First-principles data

formula, symmetry, functional, result
BaPt2S3, P41212, r2SCAN, mean Ba Bader volume 28.2 Å^3; mean Pt Bader volume 22.5 Å^3; mean S Bader volume 23.5 Å^3
tetragonal La2Pt5B, I4mm, r2SCAN, mean La Bader volume 20.3 Å^3; mean Pt Bader volume 22.1 Å^3; mean B Bader volume 6.7 Å^3
cubic Mo3As7, Im-3m, r2SCAN, mean Mo Bader volume 14.1 Å^3; mean As Bader volume 19.0 Å^3
tetragonal Ca2Mn2As2N, I4/mmm, r2SCAN, mean Ca Bader volume 13.5 Å^3; mean Mn Bader volume 11.1 Å^3; mean As Bader volume 32.9 Å^3; mean N Bader volume 12.5 Å^3
monoclinic NiSnSe4, C2/m, r2SCAN+rVV10, mean Ni Bader volume 10.8 Å^3; mean Sn Bader volume 16.4 Å^3; mean Se Bader volume 26.2 Å^3
trigonal CuAuBi, P-3m1, r2SCAN+rVV10, mean Cu Bader volume 11.8 Å^3; mean Au Bader volume 21.6 Å^3; mean Bi Bader volume 28.5 Å^3
Ag2HfF8, P-3m1, r2SCAN, mean Ag Bader volume 17.8 Å^3; mean Hf Bader volume 9.8 Å^3; mean F Bader volume 14.9 Å^3
Y4Co3Ni, Pmm2, r2SCAN, mean Y Bader volume 17.5 Å^3; mean Co Bader volume 23.9 Å^3; mean Ni Bader volume 24.0 Å^3
monoclinic K2Sn3I8, C2/m, r2SCAN+rVV10, mean K Bader volume 23.0 Å^3; mean Sn Bader volume 25.2 Å^3; mean I Bader volume 53.2 Å^3
tetragonal CsRbK2OBr2, I4mm, r2SCAN+rVV10, mean Cs Bader volume 39.5 Å^3; mean Rb Bader volume 31.1 Å^3; mean K Bader volume 20.8 Å^3; mean O Bader volume 19.6 Å^3; mean Br Bader volume 47.0 Å^3
orthorhombic GdYPt2Ga4, Amm2, r2SCAN, mean Gd Bader volume 17.0 Å^3; mean Y Bader volume 15.1 Å^3; mean Pt Bader volume 24.4 Å^3; mean Ga Bader volume 16.7 Å^3
orthorhombic BaCm2O4, Pnma, r2SCAN, mean Ba Bader volume 23.0 Å^3; Bader basin volume averaged over Cm sites 17.6 Å^3; mean O Bader volume 14.9 Å^3
triclinic C6H9N5O4, P-1, r2SCAN+rVV10, mean C Bader volume 5.8 Å^3; mean H Bader volume 3.6 Å^3; mean O Bader volume 16.9 Å^3; mean N Bader volume 15.5 Å^3
triclinic NaAu(CN3S2)2·3H2O, P-1, r2SCAN+rVV10, mean Na Bader volume 8.6 Å^3; mean Au Bader volume 25.7 Å^3; mean C Bader volume 8.4 Å^3; mean O Bader volume 20.3 Å^3; mean N Bader volume 13.7 Å^3; mean H Bader volume 2.3 Å^3
CoSc2TiO6, R3, r2SCAN+U, mean Co Bader volume 9.5 Å^3; mean Sc Bader volume 8.4 Å^3; mean Ti Bader volume 6.9 Å^3; mean O Bader volume 12.8 Å^3
monoclinic MgFe3O(PO4)3, P21/m, r2SCAN+U, mean Mg Bader volume 5.7 Å^3; mean Fe Bader volume 8.1 Å^3; mean P Bader volume 2.8 Å^3; mean O Bader volume 14.9 Å^3
tetragonal La2RuInC, P4/mmm, r2SCAN, mean La Bader volume 22.9 Å^3; mean Ru Bader volume 24.6 Å^3; mean In Bader volume 32.5 Å^3; mean C Bader volume 13.2 Å^3
hexagonal SrFe2Rh3, P6/mmm, r2SCAN, mean Sr Bader volume 17.4 Å^3; mean Fe Bader volume 12.5 Å^3; mean Rh Bader volume 20.4 Å^3
cubic Sr4ScTi3O12, Im-3m, r2SCAN, mean Sr Bader volume 16.0 Å^3; mean Sc Bader volume 7.7 Å^3; mean Ti Bader volume 6.6 Å^3; mean O Bader volume 13.0 Å^3
monoclinic Ba2GeAs2, P21/c, r2SCAN+rVV10, mean Ba Bader volume 28.4 Å^3; mean Ge Bader volume 23.3 Å^3; mean As Bader volume 37.9 Å^3
Pb2NiTeO6, Fm-3m, r2SCAN+U, mean Pb Bader volume 19.1 Å^3; mean Ni Bader volume 8.4 Å^3; mean Te Bader volume 8.1 Å^3; mean O Bader volume 12.0 Å^3
trigonal Ba2H3Cl, P-3m1, r2SCAN, mean Ba Bader volume 26.6 Å^3; mean H Bader volume 12.2 Å^3; mean Cl Bader volume 33.7 Å^3
SrIF, P4/nmm, r2SCAN+rVV10, mean Sr Bader volume 17.9 Å^3; mean I Bader volume 47.1 Å^3; mean F Bader volume 14.1 Å^3
CaGaGe, C2/m, r2SCAN, mean Ca Bader volume 14.5 Å^3; mean Ga Bader volume 21.5 Å^3; mean Ge Bader volume 28.7 Å^3